the bond-breaking step CH3OH* → CH3O* + hydrogen adatom on rhodium (111) with a preadsorbed CH2CHCH2 density of 3.0 nm⁻² (supercell area of 1.01 nm²) was studied in optB88-vdW//rev-vdW-DF2 (remark: the same calculation in rev-vdW-DF2 missed its lab check on clean surfaces' barriers; any barrier to entering the layer is left out), where its E_TS relative to the gas-phase reactant equals 0.14 eV.

A substitutional C impurity at the B site (C_B) in h-BN (at the measured lattice, charge 0, spin 1/2, about C3v symmetry, nucleus: N with 3 B at 1.44 to 1.45 Å, 2.89 Å from the atom with the most spin, mean of 3 alike) was studied in DFT-HSE06, where its nitrogen-14 hyperfine interaction tensor eigenvalue closest to zero equals -0.44 MHz, its ¹⁴N HFC principal value A_ii (second largest in magnitude) equals -0.78 MHz, its ¹⁴N hyperfine A-tensor eigenvalue with the largest absolute value equals 1.42 MHz and its core contribution to A_iso(¹⁴N) equals -0.67 MHz.

A substitutional C impurity at the O site (C_O) in alpha-Al2O3 (charge +1, spin 1/2, about C1 symmetry, nucleus: O with 4 Al at 1.83 to 1.99 Å, 2.51 Å from the atom with the most spin) was studied in r²SCAN on HSE06 geometries (remark: this charge is never the stable one; in a test radical the isotropic part was over 25% off the all-electron value), where its isotropic ¹⁷O hyperfine constant A_iso equals -25.0 MHz and its A_dip(¹⁷O) (A∥ = A_iso + 2A_dip) equals -10.7 MHz.

An In atom (bonded to 6 O; 2.57 Å from the defect) at interstitial H (charge -1; as a hydroxyl; nearest metals In at 2.4 Å, Zn at 2.5 Å, In at 2.6 Å, Zn at 2.6 Å and Ga at 3.5 Å) in amorphous In-Ga-Zn oxide (In:Ga:Zn = 1:1:4) was studied in DFT-r2SCAN (remark: not checked against measurements; a learned potential made the glass; it may ionize in a larger cell; metals trap two of the electrons, and in HSE06 such forms are almost never as stable as charge +1; without the cell's charged background, about 0.2 eV higher per unit of positive charge; with the core hole its sign may differ), where its initial-state contribution to the In 1s binding energy shift from the average over In atoms in the defect-free film equals -0.53 eV and its initial-state In 1s core-level binding energy shift relative to the same atom in the defect-free structure equals -0.15 eV.

SiH4 on N(CH3)2-precovered Mo(110) (4.5 N(CH3)2/nm²) (supercell area of 1.12 nm²) was studied in r²SCAN+rVV10//rev-vdW-DF2 (remark: the same calculation in rev-vdW-DF2 missed its lab check on clean surfaces; the layer rearranges into a higher form than its reference, and a lower one may exist; an adsorbed state may be short-lived; it may split as it lands), where its energy of adsorption (negative = exothermic) equals -1.29 eV and its change in adsorbate binding energy from the clean surface (positive = weakened, negative = strengthened) equals 1.50 eV.

An O atom (in C2H7HfO3Zn; bonded to H, Hf and Zn) of the adsorbed product of the step Hf-O-H* + ZnEt2 → Hf-O-ZnEt* + C2H6 (earlier: HfCl4 binds at O-H and loses Cl as HCl, then H2O replaces the grafted group's Cl with OH, releasing HCl (three times)) on SiO2(101) (α-cristobalite, single SiOH: 4.9 nm⁻²) (θ = 0.61 nm⁻²) was studied in r²SCAN ΔSCF on r²SCAN+rVV10 geometries (remark: its lab check passed, but had no case like this; the product may have lower forms), where its E_B(O 1s) (adsorbate-free surface E_vac = 0, calibrated to one experimental line) equals 537.90 eV, its O 1s binding energy shift relative to the substrate peak equals -0.08 eV, its initial-state component of the O 1s binding energy shift with respect to the substrate line equals -0.02 eV and its final-state component of the O 1s CLS (referenced to the substrate line) equals -0.06 eV.

An O atom (of a hydroxyl; neighbours Zn at 2.03 Å (which has 4 O), Zn at 2.11 Å (4 O), Zn at 2.12 Å (4 O); H at 0.971 Å; 0.97 Å from the defect) at interstitial H (charge +1; as a hydroxyl; nearest metals Zn at 2.5 Å, Zn at 2.6 Å, Zn at 2.6 Å, In at 2.7 Å and In at 3.2 Å) in InGaZnO4 in a low-density amorphous state at 5.24 g/cm³ was studied in DFT-r2SCAN (remark: not checked against measurements; a learned potential made the glass; includes a lasting rearrangement of the glass; without the cell's charged background, about 0.2 eV higher per unit of positive charge; with the core hole its sign may differ), where its initial-state contribution to the O 1s binding energy shift from the average over O atoms in the defect-free film equals 0.77 eV and its initial-state O 1s core-level binding energy shift relative to the same atom in the defect-free structure equals 0.80 eV.

Within HISS, interstitial molecular O2 in amorphous In-Ga-Zn-O with In:Ga:Zn of 3:2:1 (site adjoining a void, optimized at q = 0 to O2 of spin multiplicity 3, one O with a 2.50 Å bond to In, the other with no M–O bond) (remark: a learned potential made the glass; not checked against measurements, and a related check on crystals missed; one site in one model) is found to have a charge-state transition level (0/2−) under the CBM of 1.25 eV, a charge-state transition level (0/−) under the CBM of 1.59 eV and a charge-state transition level (−/2−) under the CBM of 0.91 eV.

Within r²SCAN+rVV10, rutile TiO2 with 1 Ti replaced by Y and 1 O by F in a supercell of 8 formula units (minimum-energy configuration among those examined, no residual stress, sp. gr. Cm) (remark: not checked against measurements) is found to have an O character of the VBM of 0.97 and a proportion of the conduction band edge derived from titanium states of 0.95.

SiF3/W(110) was studied in r²SCAN+rVV10//rev-vdW-DF2 (remark: the same calculation in rev-vdW-DF2 missed its lab check), where its ΔE_form with HF, SiH4 and H2 gases as the energy reference equals -5.52 eV.

Within r²SCAN + Boltzmann transport with a constant mean free path, Lu2Mo2C3 (space group C2/m) (structure optimized with r2SCAN, axes chosen so that a > c > b) (remark: not checked against measurements) is found to have a three-axis average of the transverse orbital MR at a field-mean free path product of 100 T nm of 2.0 %, a three-axis average of the transverse orbital MR at a field-mean free path product of 1000 T nm of 65 %, an orbital Δρ_∥/ρ_0 averaged over three axes at Bℓ = 100 T·nm of 0.93 % and an orbital Δρ_∥/ρ_0 averaged over three axes at Bℓ = 1000 T·nm of 27 %.

interstitial H near the interface of amorphous Hf0.5Zr0.5O2 on amorphous SiO2 (1.3 Å into the amorphous SiO2 from interface 1, bonded to 1 O at charge +1, bonded to 1 Si at charge -1) was studied in DFT-HSE06 (remark: one site in one model; a metastable level; the H stays a proton, with its electrons on the stack's own atoms; this method missed its lab check), where its trap energy E_T − E_V for the +1/0 transition, with respect to the a-Hf0.5Zr0.5O2 valence band equals 5.16 eV, its (+1/0) charge transition level below the CBM of amorphous Hf0.5Zr0.5O2 equals 0.15 eV, its trap energy E_T − E_V for the +1/0 transition, with respect to the a-SiO2 valence band equals 5.93 eV and its (+1/0) charge transition level below the CBM of amorphous SiO2 equals 1.54 eV.

Within DFT-r2SCAN, a vacant O site (Va_O) in monoclinic Ga2O3 (oxygen site having 4 gallium neighbours, mean distance 2.01 Å, excess of spin-up over spin-down worth 0 μB at charge +2 and 1 μB at charge +1, charge +1 relaxed to a metastable form) (remark: one charge is never the lowest (negative U); the host also self-traps holes; such barriers missed their lab check, and real ones can be far lower) is found to have an E_b,p (classical, CC diagram, q = +1 before capture) of 0.77 eV.

Within transition-state theory on r²SCAN+rVV10, the reaction Hf(NEtMe)4 → C12H31HfN4* + H* (by C-H scission; Hf(NEtMe)4 = tetrakis(ethylmethylamido)hafnium) at a full inhibitor layer of butanal (bound by butanal → C4H7O* + ½ H2; 3.8 per nm²), less one molecule per cell, on clean (0001) facet of Ru (1.57 nm² periodic slab, gas held at 10 Pa) (remark: not checked against measurements; the inhibitors move aside, over an unknown barrier; with estimated vibrations) is found to have an Arrhenius E_a of the reaction from the adsorbed state at 250 °C of 0.71 eV, a log10(A / s⁻¹) for the reaction from the adsorbed state at 250 °C of 9.7, a log10 of the first-order rate constant for reaction of the adsorbed species, in s⁻¹, at 250 °C of 2.9, a log10(k_rev/s⁻¹) at 250 °C of 4.8 and a log10 of the reaction probability per impingement at T = 250 °C of -6.9.

an unsupported (101) slab of rutile TiO2 (space group P42/mnm) containing 5 cation layers (before adsorption) was studied in r²SCAN+rVV10 (remark: not checked against measurements), where its σ_surf along the 4.58 Å cell vector (tension-positive convention) equals 0.41 N/m, its surface stress perpendicular to the 4.58 Å cell edge (tensile positive) equals 0.29 N/m and its absolute in-plane shear surface stress parallel to the 4.58 Å cell edge equals 0.06 N/m.

Within ωB97M-V//ωB97X-D3(BJ), gaseous CH3CH2CH2CHNH2 (remark: not checked against measurements; the ion is at best metastable) is found to have an EA (adiabatic) of -0.33 eV.

A free-standing 0.42 nm thick (100) film of CoAl (space group Pm-3m) (3 atomic layers, both faces Al-terminated, 300 K, current along [010]) was studied in r²SCAN on rescaled PBEsol geometries (remark: not checked against measurements), where its width-normalised ballistic conductance for a chemical potential shift of -0.2 eV equals 5.21 G₀/nm, its width-normalised ballistic conductance for a chemical potential shift of -0.1 eV equals 5.30 G₀/nm, its width-normalised ballistic conductance for a chemical potential shift of +0.1 eV equals 5.45 G₀/nm and its width-normalised ballistic conductance for a chemical potential shift of +0.2 eV equals 5.86 G₀/nm.

scission of OSiO* into SiO* and O* on the (100) face of the δ phase of Ni2Si terminated by Ni (axes b < a < c) was studied in optB88-vdW//rev-vdW-DF2 (remark: the same calculation in rev-vdW-DF2 missed its lab check), where its activation energy (E_a) relative to the adsorbed reactant state equals 0.69 eV.

Within DFT-r2SCAN, an H atom (neighbours In at 1.90 Å (which has 5 O), In at 2.03 Å (6 O); nearest O at 2.45 and 2.52 Å) at interstitial H (charge -1; as H on metal; nearest metals In at 1.9 Å, In at 2.0 Å, In at 2.8 Å, In at 2.8 Å and In at 3.3 Å) in glassy In2O3 (remark: such values missed their lab check, which had only other elements; a learned potential made the glass; usually not the lowest form at this charge) is found to have a ²H NMR quadrupolar coupling parameter C_Q of 0.046 MHz and an EFG asymmetry parameter η of 0.29.

Within HSE06-D3(BJ) on r²SCAN+rVV10 geometries, a parallel bilayer of ZrS2 on GaSe in AbbA AbC stacking (stacking sequence read from the bottom up, capital letters denote anions, lattice-matched by strain) (remark: not checked against measurements) is found to have a potential step (top vacuum minus bottom vacuum) of -92.8 mV.

the gas-phase dissociative ionization e⁻ + Rh(chd) → Rh + chd⁺ + 2 e⁻ (chd: 1,3-cyclohexadiene) was studied in ωB97M-V//ωB97X-D3(BJ) (remark: not checked against measurements; unsure, as CCSD(T) disagrees; a ground state's spin is unsure; an atom's spin-orbit lowering may be too small), where its thermodynamic energy threshold E_thr at 0 K equals 9.92 eV.

Within r²SCAN+rVV10, Au_5 cluster on the clean distorted cubic TaN(100) surface (lowest-energy isomer identified, without surface reaction) (remark: this method missed its lab check; the thin slab's layers came apart, and that gain counts as binding; a larger cell may hold a lower, longer shape; the slab's magnetism may be an artefact; a soft, vacancy-free slab, unlike the real crystal) is found to have a binding energy per atom relative to isolated adatoms (positive = bound) of 0.37 eV, a ΔE for detaching one adatom to infinite separation on the surface of 0.99 eV, an E_form per atom (vs. bulk metal) of 0.18 eV, an E_b = (E_slab + n E_atom − E_cluster/slab)/n of 3.63 eV and a binding energy relative to separate adsorbed clusters of 3 and 2 atoms (positive if bound) of 1.04 eV.

Within HSE06 on r²SCAN geometries, an O atom (bonded to 4 In; 3.38 Å from the defect) at an O vacancy holding two H (charge +2; as one H on metal and a hydroxyl; the missing O was bonded to 3 In and 1 Zn; nearest metals Zn at 1.9 Å, In at 2.2 Å, In at 2.2 Å, In at 2.7 Å and Zn at 3.3 Å) in amorphous In-Zn oxide (In:Zn = 1:1) (remark: such values missed their lab check; a learned potential made the glass; the structure isn't a minimum in HSE06) is found to have an electric quadrupole coupling constant C_Q of the O-17 nucleus of -0.91 MHz.

The reaction Si2H6(g) → Si2H5* + H* (dissociative adsorption; Si2H5 goes to the Ge atom and H to the Si atom) at two bonded surface atoms (bare Si and bare Ge) on H-covered Si(110) surface, apart from the reacting sites (1.25 nm² supercell) was studied in RPBE//r²SCAN+rVV10 (remark: r2SCAN+rVV10 missed its lab check on barriers), where its energy barrier measured from the adsorbed state equals 0.39 eV, its E_TS relative to separated reactants equals 0.62 eV, its reverse barrier height E_b,rev equals 1.81 eV and its energetic span of the reaction path (largest rise from any state to a later one) equals 0.62 eV.